First-principles data

compound & space group & functional & result \\
\hline
PuLiCsCl5 & No. 15 & r2SCAN+rVV10 shifted to the HSE06 gap & principal refractive index at 589 nm (15° from a) 1.62; refractive index (589 nm, 35° from c) 1.64; refractive index along the b axis at 589 nm 1.64 \\
K2Pa2UTe6 & C2/m & r2SCAN+rVV10 & V_zz at the K nucleus -0.80 ×10²¹ V/m²; EFG asymmetry parameter η at the K site 0.04; magnitude of C_Q(K) 1.16 MHz; K NQR frequency ν_NQR (highest line) 0.582 MHz \\
EuZn5 & P6/mmm & r2SCAN & compression modulus 72 GPa \\
BaV8O16 & P-1 & r2SCAN+U & V_zz at the Ba nucleus 5.81 ×10²¹ V/m²; EFG asymmetry parameter η at the Ba site 0.84; magnitude of C_Q(Ba) 33.2 MHz; Ba NQR frequency ν_NQR (highest line) 18.4 MHz \\
Ga4RuCo2 & No. 139 & r2SCAN & 400–700 nm absorption cross section per volume of a sphere in water in the small-particle limit 26 μm²/μm³; 700–1350 nm absorption cross section per volume of a sphere in water in the small-particle limit 5.2 μm²/μm³ \\
TlSbBr4 & No. 15 & r2SCAN+rVV10 & average Bader charge of Tl 0.71 e; average Bader charge of Sb 1.37 e; average Bader charge of Br -0.52 e \\
Pt2PdCaB & No. 123 & r2SCAN & lightness (L*) 80; CIE a* -6; CIELAB b* (+ yellow, − blue) 4; colour coordinate C* (CIELAB) 7 \\
Ag3K2CsSb2 & No. 166 & r2SCAN with spin–orbit coupling & r2SCAN E_g w/ SOC 1.18 eV \\
C2H8Co2O8P2 & No. 14 & r2SCAN+rVV10 & net magnetic moment μ 0.0 μ_B/atom \\
Zn8Mg3La3 & No. 71 & r2SCAN & E_form -0.3 eV per atom \\
Y8Te & No. 189 & r2SCAN & D(E_F) with spin-orbit interaction 0.86 per eV per atom \\
CaSnSb2 & I4/mcm & r2SCAN+rVV10 & n(Sn 5s) per atom summed over filled states 1.5; centroid of the occupied Sn 5s PDOS (E_F = 0) -7.63 eV; n(Sn 5p) per atom summed over filled states 2.4; n(Sb 5s) per atom summed over filled states 1.8; centroid of the occupied Sb 5s PDOS (E_F = 0) -8.99 eV; n(Sb 5p) per atom summed over filled states 3.9 \\
GdKCs2F6 & No. 87 & r2SCAN & ab-plane hole mass 22 m₀; hole effective mass along the c axis 25 m₀ \\
Ni2La2AsP & No. 187 & r2SCAN & wavelength of the reflectance dip 700 nm; reflectance at the dip 38 % \\
WTl2O4 & No. 164 & r2SCAN shifted to the HSE06 gap & direct absorption edge (α = 1 μm⁻¹) 4.41 eV; calculated blueshift of the absorption onset from the bandgap 0.22 eV; direct absorption edge (α = 10 μm⁻¹) 4.44 eV; direct optical absorption coefficient α at λ = 589 nm 0.00 per μm; limiting efficiency of a 0.5-micrometre-thick solar cell based on the direct absorption spectrum 0.0 % \\
cubic BaBiO3 & Fm-3m & r2SCAN & unscreened plasma frequency 0.50 eV; √⟨v_F²⟩ 2.56 ×10⁵ m/s; ρλ 571 ×10⁻¹⁶ Ω m² \\